Calculated properties

Compound, Symmetry, System, Method, Remark, Smallest-magnitude principal value of the ⁶⁹Ga hyperfine tensor [MHz], Middle principal value of A(⁶⁹Ga) by magnitude [MHz], Largest-magnitude principal value of the ⁶⁹Ga hyperfine tensor [MHz]
β-gallium sesquioxide, -, "Si–Fe defect pair (Si_Ga–Fe_Ga), charge +1, spin 5/2, on the Ga site with 4 O at a mean 1.84 Å and the Ga site with 6 O at a mean 2.00 Å, about Cs symmetry, nucleus: Ga with 4 O at 1.83 to 1.87 Å, 3.34 Å from the atom with the most spin, mean of 2 alike", HSE06, the isotropic part lacks core polarization, 2.91, 3.40, 5.37
zinc-blende gallium monophosphide, F4̄3m, "Ru-for-Ga substitution (Ru_Ga), charge -1, spin 1, about C3v symmetry, nucleus: Ga with 4 P at 2.37 to 2.38 Å, 3.73 Å from the atom with the most spin, mean of 3 alike", HSE06, the ground state is unsure; the isotropic part lacks core polarization, -12.9, -13.4, -15.6